Computed values

freestanding (110)-oriented HfO₂ thin film 8 cation layers thick, cut from the ferroelectric orthorhombic Pca2_1 phase, polar c axis, bare surfaces; r2SCAN+rVV10 (remark: this method missed its lab check); change from the bulk in the spacing between cation layers 1 and 2 (counted from the surface, mean of both faces) -17.5 %; change from the bulk in the spacing between cation layers 2 and 3 (counted from the surface, mean of both faces) 7.8 %; change from the bulk in the spacing between cation layers 3 and 4 (counted from the surface, mean of both faces) -5.7 %; change from the bulk in the spacing between cation layers 4 and 5 (counted from the surface, mean of both faces) 3.3 %
interstitial O₂ in low-density a-InGaZnO₄ (4.75 g/cm³), at a void-edge site hosting molecular O₂ (S = 1) at q = 0, neither O coordinated to a metal; HISS (remark: a learned potential made the glass; not checked against measurements, and a related check on crystals missed; one site in one model; includes a lasting rearrangement of the glass); transition level below conduction band (0/-2) 0.61 eV; transition level below conduction band (-1/-2) 0.17 eV
Pt2Al3 (P-3m1), stoichiometric crystal; PBEsol + transition-state theory with r2SCAN vibrations (remark: the same calculation in r2SCAN missed its lab check on diffusion in compounds; a lower path may exist); Arrhenius activation energy at 300 °C of the net-transport (not tracer) diffusivity of Al (along c) 1.81 eV; log10 of the net-transport (not tracer) diffusivity of Al in cm²/s at 100 °C (along c) -26.0; log10 of the net-transport (not tracer) diffusivity of Al in cm²/s at 300 °C (along c) -17.4; log10 of the net-transport (not tracer) diffusivity of Al in cm²/s at 400 °C (along c) -15.1
gas-phase reaction Mo(NH2)6 → Mo(NH2)5 + NH2; a collision-limit estimate on r2SCAN-D4//PBE0-D3(BJ) (remark: not checked against measurements); log10 of an upper bound on the high-pressure rate constant in s⁻¹ (200 °C) 2.3; log10 of an upper bound on the high-pressure rate constant in s⁻¹ (300 °C) 5.5; log10 of an upper bound on the high-pressure rate constant in s⁻¹ (400 °C) 7.7
CH₃N* → CH₂N* + H* on the Si-terminated NbSi₂(101̄2) surface; rev-vdW-DF2 (remark: the surface itself rearranges); C-H distance in the transition state (breaking bond) 1.66 Å; magnitude of the transition state's imaginary frequency (rigid slab) 858 cm-1; net Bader charge on the adsorbate in the transition state -1.48 e; zero-point correction to the forward barrier -0.18 eV
gas-phase reaction TaF5 + SiH4 → TaHF4 + SiH3F; transition-state theory on PBE0-D3(BJ) (remark: not checked against measurements); log10 of the rate per molecule in s⁻¹ under 100 Pa of the co-reactant (200 °C) -4.9; log10 of the rate per molecule in s⁻¹ under 100 Pa of the co-reactant (300 °C) -3.5; log10 of the rate per molecule in s⁻¹ under 100 Pa of the co-reactant (400 °C) -2.5
MgCp2 adsorbed on a free monolayer of MoS2, coverage 0.72 per nm², intact; r2SCAN+rVV10; deformation energy of the surface 0.00 eV; deformation energy of the adsorbate 0.00 eV; interaction energy of the deformed adsorbate and surface -0.52 eV; nonlocal dispersion term of the adsorption energy -0.36 eV
corundum-type gallium sesquioxide, tantalum interstitial; r2SCAN; Bader charge of the Ta atom (defect charge +5) 2.99 e; Bader charge of the Ta atom (defect charge +3) 2.40 e
perovskite compound SrTiO₃, film orientation (110), biaxial strain -0.5%, space group Cm (No. 8), pseudocubic frame with a ≤ b; PBEsol on r2SCAN+rVV10 geometries (remark: not checked against measurements; its symmetry isn't settled); mean Born effective charge of O along a -3.26 e; mean Born effective charge of O along b -3.26 e; mean Born effective charge of O along c -3.28 e
SiCl_ads + H_ads -> HCl_ads + Si_ads on t-MoSi₂(112) (Si-terminated); RPBE//rev-vdW-DF2 (remark: not checked against measurements; the surface itself rearranges); reaction energy (each species adsorbed separately) 1.12 eV
gas-phase ligand-exchange intermediate (reactants MoO₂Br₂ + Al(CH₃)₂Cl, products MoO₂BrCl + Al(CH₃)₂Br), singlet spin state, old bonds retained alongside the new; ωB97M-V//ωB97X-D3(BJ) (remark: not checked against measurements); enthalpy at 298 K relative to the separated reactants -44.8 kJ/mol
oxygen interstitial at the Σ75 asymmetric grain boundary (3 4̄ 0)/(2 1̄1 10) in face-centered cubic rhodium, misorientation angle 52.2°, site ranked 20 of 164 by stability with a machine-learned interatomic potential (1 = most stable), 0.92 solute atoms/nm²; r2SCAN (remark: not checked against measurements; the solute changed the boundary's structure); segregation energy from its most stable site in bulk Rh (negative if bound) -1.26 eV
clean monoclinic ZrO₂(1̄11), ordered monolayer of the amine C4H11N (R-NH2 → RNH2*, R = butyl), molecules packed at 2.25 per nm², 1 to a cell; BEEF-vdW on rev-vdW-DF2 geometries (remark: this kind of calculation missed its lab check; such changes were mostly too negative); change in work function on coating (the step in the vacuum level, with no band bending) -1.32 eV
amorphous indium gallium oxide with an atomic In:Ga ratio of 3:1, O atom (bonded to 3 In and 1 Ga at 1.97 to 2.22 Å), sample 3, generated by quenching, no defect introduced; HSE06 on r2SCAN geometries (remark: such values missed their lab check; a learned potential made the glass); quadrupole coupling C_Q of ¹⁷O -2.96 MHz
Si(100)-(2×1), with one H on each dimer atom, then modified (H replaced by Cl: 5.1 per nm²), recoil ejection of Cl from the surface, kick along the outward normal to the Cl atom, which has 1 Cl-Si bond to the surface and is outermost, 1.18 nm² cell at 0 K, one trajectory after a recoil of 5.07 eV; r2SCAN molecular dynamics; magnetic moment within the Cl's atomic spheres (at 10.16 fs) 0.00 μB; magnetic moment within the Cl's atomic spheres (at 22.5 fs) 0.00 μB; magnetic moment within the Cl's atomic spheres (at 37.9 fs) 0.00 μB; magnetic moment within the Cl's atomic spheres (at 55.5 fs) 0.37 μB; magnetic moment within the Cl's atomic spheres (at 81.9 fs) 0.49 μB
adsorbed Ir atom on Si-terminated IrSi(011) (MnP type), ideal surface with the energetically preferred termination; PBEsol (remark: the same calculation in r2SCAN missed its lab check on pure metals' adatoms; the perfect crystal would probably distort at 0 K; the crystal distorts easily, so it may depend on the cell; may not be converged with the cell's size); activation energy of diffusion, formation plus migration (across [100], stoichiometric crystal at 300 °C) 2.72 eV
gaseous Zr(NH2)(NMe2)2, name: amidobis(dimethylamido)zirconium; binary-encounter-Bethe (BEB) theory on Hartree-Fock orbitals with an ωB97M-V threshold (remark: not checked against measurements; Hartree-Fock's electronic state may differ from DFT's); peak total electron-impact ionization cross section 23.3 Å²; electron energy at the peak of the ionization cross section 74 eV
In-Ga-Zn oxide (amorphous, 1:2:1 metal atomic ratio), Ga atom (neighbours O at 1.89, 1.90, 1.91, 1.96 and 2.03 Å; nearest metal Zn at 2.87 Å), sample 2, generated by quenching, no defect introduced; LAK ΔSCF on r2SCAN geometries (remark: not checked against measurements; a learned potential made the glass); core-level Ga 2p binding-energy shift (relative to its element's mean in the defect-free film) -0.05 eV
product complex of the gas-phase reaction Hf(CH3O)3Cp + SiH3OH → Hf(OSiH3)(CH3O)2Cp + CH3OH, singlet; second reactant: a molecular model of a lone silanol, in its smallest model; surface modeled: silica; PW6B95-D3(BJ)//ωB97X-D3(BJ) (remark: not checked against measurements); enthalpy at 298 K relative to the separated reactants -58.6 kJ/mol
layered hexagonal (held flat) GaN with Y on 8.33% of the cation sites, stress-free, one quasi-random Ga44Y4N48 cell; LDA (remark: not checked against measurements); energy relative to the wurtzite phase 406.7 meV per formula unit
clean (0001) facet of Ru, (2,4-dimethylpentadienyl)(ethylcyclopentadienyl)ruthenium adsorbed on a full inhibitor layer of acetic acid (bound by AcOH → C2H3O2* + ½ H2; 7.6 per nm²), lateral cell area: 1.57 nm²; optB88-vdW//r2SCAN+rVV10 (remark: not checked against measurements); molecular adsorption energy (negative if bound) -0.64 eV
In-Ga-Zn oxide (amorphous, 3:1:1 metal atomic ratio), O atom (bonded to 3 In and 1 Zn at 2.10 to 2.40 Å), sample 4, generated by quenching, no defect introduced; HSE06 on r2SCAN geometries (remark: such values missed their lab check; a learned potential made the glass); quadrupole coupling C_Q of ¹⁷O 3.61 MHz
complexation equilibrium [Co(H₂O)₆]²⁺ + C₃H₆NO₂⁻ ⇌ [Co(C₃H₆NO₂)(H₂O)₄]⁺ + 2 H₂O in water, ligand, in any protonation state: L-alaninate; ωB97M-V/C-PCM//B3LYP-D4 with no outer waters (remark: the same calculation in ωB97M-V/SMD missed its lab check); log10 of the binding constant at 25 °C 17.4
single I-for-Si substitution 5.0 Å under the mixed Ni–Si termination of NiSi(010), unit cell with b < a < c; r2SCAN+rVV10 on rescaled rev-vdW-DF2 geometries (remark: the same calculation in rev-vdW-DF2 missed its lab check on pure metals); substitution energy (I taken from gaseous HI minus ½ H2, Si returned to solid Si) 3.87 eV
single Pt atom on freestanding 1H-MoTe₂ monolayer with an Te divacancy formed by removing the top and bottom Te atoms of one column; HSE06+rVV10 on r2SCAN+rVV10 geometries (remark: not checked against measurements; a trap on the path costs more to leave; leaving the opening costs more); barrier to pass through the sheet from where it lands 0.33 eV
initially clean NiAl(110) after adsorption of 4.3 N atoms per nm², reaction NH3(g) → N(surface) + 3/2 H2(g), lateral cell area of 0.92 nm²; RPBE//r2SCAN+rVV10 (remark: r2SCAN+rVV10 missed its lab check; a rebuilt layer, which a real surface needn't reach); mean reaction energy (from zero up to this coverage) 1.07 eV
disordered RuO2 layer on Ru(0001), with 3.8 OH per nm² (a model of ruthenium's native oxide), butanethiol adsorbed, 1.57 nm² cell; r2SCAN+rVV10 (remark: one patch of a glass that a learned potential made); change in the cell's dipole moment on adsorption (positive if its positive end points outward) 0.44 e Å; change in work function on adsorption -0.50 eV; zero-point correction to the adsorption energy 0.07 eV; harmonic entropy of adsorption (250 °C, 1 bar) -203 J/(mol K)
NiSi₂ (nickel disilicide) (No. 225), 1/2[11̄0](111) slip, slip between atomic layers 1.52 Å apart, 2% in-plane biaxial compression; RPBE on r2SCAN geometries (remark: not checked against measurements; the true top may lie between two points); unstable stacking fault energy (also relaxed sideways) 638 mJ/m²
thermal ALD of molybdenum on Mo(321) with MoCl₄ as the precursor, followed by O₂ and then H₂, doses: 10 Pa for 2 s then 100 Pa for 10 s then 100 Pa for 10 s, with 5 s purges; a mean-field microkinetic model on optB88-vdW//rev-vdW-DF2 (worse than guessing on published processes) (remark: this model missed its lab check; every site acts as a step edge in the model; saturation is unsure, as dense layers rebuild the surface; no growth of Mo, with solid MoO2 favoured; that may be false, as this functional puts deposition too far uphill); net Mo growth per cycle (100 °C) 0.00 atoms/nm²; net Mo growth per cycle (200 °C) 0.00 atoms/nm²
SiC (P63mc), 4H polytype, in shear on (0001) along [1-100], other stresses relaxed; r2SCAN; strain energy (at 21% shear strain) 225.2 meV/atom; strain energy (at 24.5% shear strain) 296.5 meV/atom; strain energy (at 28% shear strain) 372.7 meV/atom; strain energy (at 28.9% shear strain) 392.5 meV/atom; strain energy (at 29.3% shear strain) 402.2 meV/atom
gas-phase reaction CoI2 → CoI + I; r2SCAN-D4//PBE0-D3(BJ) (remark: spin-orbit coupling is treated only roughly); bond dissociation enthalpy at 298 K 294.9 kJ/mol
bare Cu(111) versus dried amorphous SiO2, with strained, exposed Si and 1.4 free OH per nm², initial uptake of tetrakis(ethylmethylamido)hafnium with no inhibitor, precursor at 10 Pa; transition-state theory on optB88-vdW//r2SCAN+rVV10 (no better than guessing on published processes) (remark: r2SCAN+rVV10 missed its lab check on sticking probabilities; first steps on ideal surfaces, not a film's selectivity; one patch of a glass that a learned potential made; the slab has a lower form; this approach missed its lab check on selectivity; uptake on Cu(111) may be too high; uptake on dried SiO2 may be too high); log10 of the uptake rate on Cu(111) over that on dried SiO2 (150 °C) 0.0; log10 of the uptake rate on Cu(111) over that on dried SiO2 (250 °C) 0.0; log10 of the uptake rate on Cu(111) over that on dried SiO2 (350 °C) -0.3